Within DFT (r2SCAN), the (111) surface of BeZnP2 (space group Pca21) (remark: may be polar) is found to have a surface energy of 0.79 J/m2.

The (103) surface of W2B (space group I4/mcm) was studied in DFT-PBEsol, where its surface energy equals 3.64 J/m2.

The (111) facet of Fe₆Al₂C (space group #225) was studied in DFT-PBEsol, where its surface energy equals 2.41 J/m2.

Within r²SCAN+rVV10, the (111) facet of Ag₃BiCl₇ (space group #8) (remark: may be polar) is found to have a surface energy of 0.23 J/m2.

Within DFT-PBEsol, the (100) facet of HfSn (space group #198) is found to have a surface energy of 1.29 J/m2.

Within r²SCAN+rVV10, the (110) facet of MgHgZn₂Te₄ (space group #82) is found to have a surface energy of 0.39 J/m2.

Within r²SCAN+rVV10, the (001) facet of α-KNO₃ (space group #62) is found to have a surface energy of 0.24 J/m2.

The (112̄2) facet of SrSn₂ (space group #164) was studied in DFT (r2SCAN), where its surface energy equals 0.55 J/m2.